DFT results

YB2C2 in P4/mbm by DFT (r2SCAN) -> CIELAB lightness L* 57, CIE a* 16, b* value 8, CIELAB chroma C* 18
(N2H5)(N5) (hydrazinium pentazolate) in P21/c, #14 by r²SCAN+rVV10 shifted to the HSE06 gap -> threshold energy for direct absorption of 1 per micrometer 6.83 eV, calculated absorption onset energy minus bandgap 0.09 eV, threshold energy for direct absorption of 10 per micrometer 7.58 eV, absorption coefficient at 589 nm from direct transitions 0.00 per μm, theoretical maximum power conversion efficiency of a 0.5 μm thick solar cell from direct absorption 0.0 %
ScMg12 in I4/mmm, #139 by DFT (r2SCAN) -> average QTAIM charge of Sc 1.21 e, average QTAIM charge of Mg 0.70 e
Sc3Hf4N8 in C2/m, #12 by DFT (r2SCAN) -> resistivity × MFP, worst axis 30.1 ×10⁻¹⁶ Ω m²
Sc2Co3Ru in R-3m by DFT (r2SCAN) -> magnetization M 0.74 Bohr magnetons per atom
Ba3Bi2S7 in C2/m, #12 by r²SCAN+rVV10 -> ΔE(VB1–VB2) 0.00 eV
Ni17Ge4Se4 in P4mm by r²SCAN+rVV10 -> shortest Ni–Se distance 2.27 angstrom, shortest Ni–Ge distance 2.46 angstrom, minimum Ni–Ni interatomic distance 2.47 angstrom
MoTe4Br in P-1, #2 by r²SCAN+rVV10 -> effective hole mass for density of states calculations 1.7 m₀, effective density of states at the valence band edge at 300 K 5.6e+19 per cm³, ΔE(VB1–VB2) 0.26 eV
LaCu2 in I41/amd by DFT (r2SCAN) -> mean La Bader volume 23.1 Å^3, mean Cu Bader volume 19.7 Å^3
AgSeS5 in P-1, #2 by r²SCAN+rVV10 -> heat of formation 0.08 eV atom⁻¹
BaIn2 in Imma, #74 by DFT (r2SCAN) -> elastic shear modulus 25.0 GPa, Young's modulus of elasticity 60.5 GPa, Poisson's ratio σ 0.21, ρ 6.23 g/cm^3, bulk modulus −V(∂P/∂V) 34.7 GPa, universal anisotropy index A^U 0.28
VRhIr2 in Amm2, #38 by DFT (r2SCAN) -> mean V Bader volume 8.6 Å^3, mean Rh Bader volume 14.1 Å^3, mean Ir Bader volume 15.9 Å^3